Calculated properties

* CCC on the Si-terminated (10-12) surface of TaSi2: rev-vdW-DF2 (remark: the surface itself rearranges) net QTAIM charge on the adsorbate -2.58 e, work function change upon adsorption at one adsorbate per 1.53 nm² -0.09 eV, wavenumber of the stiffest harmonic adsorbate mode 1584 cm-1
* gaseous RuO2(OH), name: hydroxodioxoruthenium: binary-encounter-Bethe (BEB) theory on Hartree-Fock orbitals with an ωB97M-V threshold (remark: not checked against measurements; its ionization threshold is unsure; Hartree-Fock's electronic state may differ from DFT's) total electron impact ionisation cross-section at 12 eV 0.0623 Å², total electron impact ionisation cross-section at 15 eV 0.508 Å², total electron impact ionisation cross-section at 20 eV 1.91 Å², total electron impact ionisation cross-section at 30 eV 4.50 Å², total electron impact ionisation cross-section at 50 eV 7.04 Å², total electron impact ionisation cross-section at 70 eV 7.98 Å²
* a-SiO2 slab with 4.1 surface OH per nm², trimethylaluminium adsorbed on a full inhibitor layer of (dimethylamino)trimethylsilane (bound by SiMe3(NMe2) + H* → SiC3H9* + C2H7N; 2.8 per nm²), surface cell area 1.45 nm²: rev-vdW-DF2//r²SCAN+rVV10 (remark: not checked against measurements; one patch of a glass that a learned potential made; the slab has a lower form) energy of molecular adsorption, with negative values meaning bound -0.47 eV
* gas-phase dissociative electron attachment e⁻ + tBu-dad → (CH3)3CNCHCNC(CH3)3 + H⁻, parent molecule: 1,4-di-tert-butyl-1,4-diazabutadiene: r²SCAN-D4//ωB97X-D3(BJ) (remark: not checked against measurements) 0 K thermochemical threshold energy 3.03 eV
* gaseous RhCl(NH2), name: amidochlororhodium: ωB97M-V//ωB97X-D3(BJ) (remark: a ground state's spin is unsure) cation relaxation energy (E_relaxed − E_neutral geometry) -0.22 eV, energy of the relaxed anion relative to the anion at the neutral geometry -0.53 eV
* amorphous Si3N4 film surface with NH2 and NH site densities of 4.3 and 4.3 nm⁻², respectively, reaction Mo(PhEt)2 → Mo(PhEt)* + PhEt (Mo(PhEt)2 = bis(ethylbenzene)molybdenum) at a full inhibitor layer of butanal (bound by butanal → C4H8O*; 0.9 per nm²), surface cell area 1.16 nm²: optB88-vdW//r²SCAN+rVV10 (remark: not checked against measurements; from a constrained structure, not a true saddle; its edge-sharing tetrahedra may be unusually reactive; one patch of a glass that a learned potential made; the slab has a lower form) ΔE‡ relative to the separated reactants 0.03 eV, change in transition-state energy on inhibition, inhibited minus uninhibited, most favourable site on each surface -0.47 eV
* Ge(100)-(2×1), with one H on each dimer atom, band of the Hf-N stretch of N bonded to two C and Hf (mixed with the rock of CH3 bonded to C; the higher in wavenumber of 2 such; one mode per cell) at the reacting site after the step Ge-H* + Hf(NEtMe)4 → Ge-Hf(NEtMe)3* + HNEtMe, 1.3 nm² cell: r²SCAN+rVV10 (remark: the product may have lower forms) mean bond length ⟨r⟩ of the stretching bonds 2.010 Å, Cartesian spring constant between the bonded atoms along the internuclear axis 19.7 eV/Å², relative contribution of the named vibration to the band 26 %
* clean NiSi(010) (Pnma setting, b the shortest axis), N atom (bonded to 2 C and Si, and to Si of the surface) of intact adsorbed SiH3(NiPr2), θ = 0.89 nm⁻²: r²SCAN+rVV10 (remark: the thin slab distorts; the surface is metastable, as it has a lower form) nitrogen–carbon bond length 1.52 Å, nitrogen–silicon bond length 1.84 Å, d(N–Si_surf) 2.17 Å, z coordinate relative to the highest non-hydrogen atom of the slab without adsorbate 2.3 Å